According to HSE06, LaRh₅SnP₂ in P4/mmm has a bandgap calculated with spin–orbit coupling (SOC) of 0.00 eV.

At the HSE06 level, AuIn2Te in Pmn21 shows a bandgap calculated with spin–orbit coupling (SOC) of 0.00 eV.

According to r2SCAN+rVV10, Sr₄LaTe₅ in I4/mmm has a bandgap calculated with spin–orbit coupling (SOC) of 0.00 eV.

According to r2SCAN+rVV10, K2SnAsO in P21/m has a bandgap calculated with spin–orbit coupling (SOC) of 0.00 eV.

At the r2SCAN level, Fe₂Pt₉Cu in P4/mmm shows a bandgap calculated with spin–orbit coupling (SOC) of 0.00 eV.

At the r2SCAN level, Ti₅In₂Bi in I4/mmm shows a bandgap calculated with spin–orbit coupling (SOC) of 0.00 eV.

At the r2SCAN level, YPt₂In₇ in I4/mmm shows a bandgap calculated with spin–orbit coupling (SOC) of 0.00 eV.

According to r2SCAN, RbAu5 in P6/mmm has a bandgap calculated with spin–orbit coupling (SOC) of 0.00 eV.

At the r2SCAN level, Cu₆AuSn in P6̄m2 shows a bandgap calculated with spin–orbit coupling (SOC) of 0.00 eV.

According to r2SCAN, Ba₆Au₂Al in Immm has a bandgap calculated with spin–orbit coupling (SOC) of 0.00 eV.

According to r2SCAN, Hf₂PtAl₂ in P4/mbm has a bandgap calculated with spin–orbit coupling (SOC) of 0.00 eV.

According to HSE06, Rb2Na4ZnSn2 in C2/m has a bandgap calculated with spin–orbit coupling (SOC) of 0.00 eV.

According to r2SCAN, MgWPd₆ in P4/mmm has a bandgap calculated with spin–orbit coupling (SOC) of 0.00 eV.

According to HSE06, Pt₂InTe₃ in P3̄m1 has a bandgap calculated with spin–orbit coupling (SOC) of 0.00 eV.

At the r2SCAN level, Ta₂Nb₂Pd in Fmmm shows a bandgap calculated with spin–orbit coupling (SOC) of 0.00 eV.

According to r2SCAN, Ti₂Pd₆Pt in C2/m has a bandgap calculated with spin–orbit coupling (SOC) of 0.00 eV.

According to HSE06, LaTaSe₃ in C2/m has a bandgap calculated with spin–orbit coupling (SOC) of 0.00 eV.

According to r2SCAN, Ni₅Rh₂Ir in I4/mmm has a bandgap calculated with spin–orbit coupling (SOC) of 0.00 eV.

According to r2SCAN, ZrPd₆Bi in P4/mmm has a bandgap calculated with spin–orbit coupling (SOC) of 0.00 eV.

According to HSE06, La₂Ni₂SbAs in P6̄m2 has a bandgap calculated with spin–orbit coupling (SOC) of 0.00 eV.

According to r2SCAN, Au₁₂Zn₅Al₂ in C2/m has a bandgap calculated with spin–orbit coupling (SOC) of 0.00 eV.

According to r2SCAN, filled skutterudite UPt₄Ge₁₂ has a bandgap calculated with spin–orbit coupling (SOC) of 0.00 eV. In experiments on it, the band gap is 0 eV (filled skutterudite, a metal, no gap).

According to r2SCAN, Pd₈SbP₂ in C2/m has a bandgap calculated with spin–orbit coupling (SOC) of 0.00 eV.

At the r2SCAN level, BaAgAlSn₂ in I4̄m2 shows a bandgap calculated with spin–orbit coupling (SOC) of 0.00 eV.

At the r2SCAN level, Pr₂Sm₃NpN₆ in C2/m (remark: 4f levels left out) shows a bandgap calculated with spin–orbit coupling (SOC) of 0.00 eV.

According to HSE06, La₄Sb₂AsP in P2/m has a bandgap calculated with spin–orbit coupling (SOC) of 0.00 eV.

At the r2SCAN level, SrPtSi2 in R-3m shows a bandgap calculated with spin–orbit coupling (SOC) of 0.00 eV.

At the HSE06 level, ZrSnSe₄ in P2/m shows a bandgap calculated with spin–orbit coupling (SOC) of 0.00 eV.

According to r2SCAN, Hf₄TiN₅ in R3̄m has a bandgap calculated with spin–orbit coupling (SOC) of 0.00 eV.

According to r2SCAN+rVV10, BiGaSe in P3m1 has a bandgap calculated with spin–orbit coupling (SOC) of 0.00 eV.

According to HSE06, YbZn2Sb2 in P-3m1 has a bandgap calculated with spin–orbit coupling (SOC) of 0.00 eV.

According to HSE06, Sb₄Te₃ in R3̄m has a bandgap calculated with spin–orbit coupling (SOC) of 0.00 eV.